{"formula": "La2ScAlO6", "sg": "P21/c", "xc": "r²SCAN", "rms displacement u_rms of Al along [100] at T = 298 K [Å]": 0.058, "rms displacement of Al along the b axis at 298 K [Å]": 0.058, "rms thermal displacement of Al atoms parallel to c at 298 K [Å]": 0.058, "rms displacement u_rms of O along [100] at T = 298 K [Å]": 0.078, "rms displacement of O along the b axis at 298 K [Å]": 0.083, "rms thermal displacement of O atoms parallel to c at 298 K [Å]": 0.079}